First-principles data

r2SCAN+rVV10 with HSE06 band edges gives a substitutional Sb impurity at the Mo site (Sb_Mo) in rhombohedral moly disulfide (remark: this method missed its lab check) an acceptor ionization energy (0/1-) of 0.31 eV and a (0/1-) charge transition level below the CBM of 1.12 eV.

r2SCAN + Kubo-Greenwood on PBEsol geometries gives random substitution of tantalum by titanium in tantalum heminitride (P-3m1, no. 164) (mean over directions with stationary atoms, defect-to-lattice-site ratio 12.1:100, or 18% of the tantalum positions) (remark: not checked against measurements; the extrapolation to zero broadening is over 20% unsure) a ρ_0 of 10.0 micro-ohm cm and a specific residual resistivity of the defects ρ_0/c of 0.82 μΩ cm per % of sites.

rev-vdW-DF2//r2SCAN+rVV10 gives the reaction H* + H* → H2(g) (recombinative desorption) at the two atoms of one dimer (Ge-H and Si-H) on H-passivated Ge(001)-(2×1) (cell cross-section 2.56 nm² parallel to the surface) (remark: not checked against measurements; other bonds change too; the surface rearranged as it relaxed) an energy change of reaction, final state = separated products of 1.36 eV, an E_rxn, adsorbed final state, no desorption of 1.30 eV and a desorption energy of the volatile product of 0.06 eV.

r2SCAN with semicore states gives an O atom (bonded to 4 In at 2.14 to 2.24 Å) in amorphous In-Ga-Zn oxide (In:Ga:Zn = 10:1:1) (defect-free, quenched sample 2) (remark: such values missed their lab check; a learned potential made the glass) a ¹⁷O quadrupolar coupling constant C_Q of -2.53 MHz.

HSE06 ΔSCF on r2SCAN+rVV10 geometries gives a C atom (in C12H29HfN3; bonded to 3 H and C; one of 6 alike) of the adsorbed product of the step O-Hf(NEt2)3* + H → O-Hf(NEt2)2(NEtCHMe)* + H2 (earlier: Hf(NEt2)4 binds at O-H and loses NEt2 as HNEt2) on α-cristobalite SiO2(101) with 4.9 single silanols per nm² (coverage 0.61 per nm²) (remark: not checked against measurements; the product may have lower forms) a core-level C 1s binding-energy shift (relative to C bonded to 3 H and C in gaseous Hf(NEt2)4) of -0.06 eV.

DFT (PBEsol) gives the Zn-vacancy pair (Zn_Ti–Vac_Ti) in alpha-titanium (in the lowest-lying minimum on its diffusion path) a local moment of the impurity atom of 0.0 Bohr magnetons and a defect-induced change in total magnetic moment of 0.0 Bohr magnetons.

r2SCAN+rVV10 predicts that Mg-substituted polar orthorhombic ZrO2 with Mg on 3.12% of cation sites and 1.56% of the O sites vacant to compensate it (polar-phase (001) in-plane lattice, ε_∥ = -2%, this phase in its lowest-energy epitaxial orientation, single quasirandom Zr31MgO63 supercell) (remark: not checked against measurements) has a shortest pseudocubic lattice parameter of 4.957 Å, a second-longest pseudocubic lattice parameter of 5.156 Å and a longest pseudocubic lattice parameter of 5.285 Å.

RPBE//rev-vdW-DF2 gives dissociation of adsorbed RuH2(PF3)3 into RuH(PF3)3* and H* on Al-terminated RuAl(100) (remark: this method puts whole depositions too far uphill) a ΔE_r (each adsorbed species calculated separately) of -0.76 eV.

DFT (LDA) predicts that Ca-substituted polar orthorhombic ZrO2 with Ca on 3.12% of cation sites and 1.56% of the O sites vacant to compensate it ((001) film, -3% biaxial strain, Zr31CaO63 SQS cell, homogeneous polarization switching with polar and spacer layers interchanged) (remark: the same calculation in r2SCAN+rVV10 missed its lab check; real films switch at far lower fields) has a theoretical intrinsic coercivity from the steepest slope of the polarization-reversal path, forward of 13.7 MV/cm and an ideal coercive field from the steepest point of the switching energy profile, backward of 10.4 MV/cm.

HSE06-D3(BJ)//r2SCAN+rVV10 predicts that the ligand transfer F* + SiBr4 → Br* + SiFBr3, which hands Br to a top Ga atom (originally bonded to 3 F and 2 O) on fluorinated β-Ga2O3(010), θ(F) = 11.6 nm⁻² (simulation cell with a 1.37 nm² cross-section parallel to the surface) (remark: not checked against measurements; the surface is metastable, as it has a lower form) has a reactant adsorption energy before reaction (negative means binding) of -0.95 eV, a net reaction energy including product desorption, relative to the separated reactants of -1.02 eV, an energy of reaction from the isolated reactants to the adsorbed products, without desorption of -1.70 eV, an energy to desorb the gaseous product of 0.68 eV and a ΔE_rxn (separated reactants → separated products, lowest-energy surface configuration found) of -1.19 eV.

rev-vdW-DF2 gives Mo(HF)(NH)F3* on the Mo/N-terminated β-Mo2N(001) surface a Bader charge on the adsorbate (net) of -1.31 e, a ΔΦ upon adsorption (1 adsorbate per 1.08 nm²) of -0.03 eV and a highest-frequency harmonic mode of the adsorbate of 3560 cm⁻¹.

hybrid DFT (HSE06) gives LuPd3 (Pm-3m) (r2SCAN structure) a ⟨v_F⟩ of 9.09 ×10⁵ m/s.

HSE06 ΔSCF on r2SCAN+rVV10 geometries predicts that a Cl atom (in ClH2Si; bonded to Si) of reacted SiH2Cl2 (split into ClH4NSi (with NH2 from the slab, with no bond to the surface) and Cl (on Si)) on Si(100)-(2×1), with one NH2 and one H on each dimer, and every NH2 on the same side of the row (coverage 0.85 per nm²) (remark: its lab check passed, but had no case like this; other products may be lower) has a Cl 2p3/2 BE (vs. E_vac of the adsorbate-free surface, one-point calibration to experiment) of 203.94 eV.

PW6B95-D3(BJ)//ωB97X-D3(BJ) gives Rh(acac)(cod) + H2 → RhH2(acac)(cod) (oxidative addition, gas phase) (acac: acetylacetonate, cod: 1,5-cyclooctadiene) (remark: the same calculation in ωB97M-V missed its lab check on activation energies) an enthalpy barrier at 298 K with respect to the free reactants on the singlet potential energy surface of 92.0 kJ/mol.

DFT (PBEsol) predicts that SrTiO3 perovskite ((110) film clamped to the lattice of CaRuO3, space group Imm2, pseudocubic axes a ≤ b) (remark: not checked against measurements; functionals disagree on whether it's polar; omits the quantum motion that keeps real SrTiO3 non-polar) has an average polar displacement of Ti along a of 0.035 Å, an average Ti polar off-centering along b of 0.035 Å and a mean Ti polar displacement ⟨u_c⟩ of 0.000 Å.

hybrid DFT (HSE06) gives V_N + H near the Si3N4/Si(001) interface (0.1 angstroms inside the silicon from interface 1) (remark: one site in one model) a net spin polarization N↑ − N↓ in charge state +2 of 0.00 Bohr magnetons, a nearest-neighbor distance of the H atom, to Si, charge state +2 of 1.517 Å and an intrinsic atomic orbital charge, H atom, q = +2 of -0.14 e.